Simulation summary

Calculations on Al2TiSc3O9 (P4/mmm) with SevenNet-l3i5 (machine-learned potential) yield a formation energy of -2.8 eV per atom.

With DFT-PBE, we obtain for Al3MgB8 (Pmmm) a formation energy of -0.1 eV per atom.

Calculations on NbHfBa2O6 (P4/mmm) with DFT-r2SCAN yield a formation energy of -3.4 eV per atom.

Calculations on ZrHfGeSiS8 (I-4) with MACE-MPA-0 (machine-learned potential) yield a formation energy of -0.9 eV per atom.

With DFT-PBE, we obtain for Al2CoRu (I4mm) (remark: doubtful: it includes the strain energy of another functional's geometry) a formation energy of -0.6 eV per atom.

Calculations on Cu2SrGe2 (I4/mmm) with DFT-PBEsol yield a formation energy of -0.4 eV per atom.

Calculations on Pt2HfLa (Amm2) with SCAN (remark: doubtful: it includes the strain energy of another functional's geometry) yield a formation energy of -1.2 eV per atom.

With DFT-PBE, we obtain for RuSn2Ba3O9 (P-3m1) (remark: doubtful: it includes the strain energy of another functional's geometry) a formation energy of -2.0 eV per atom.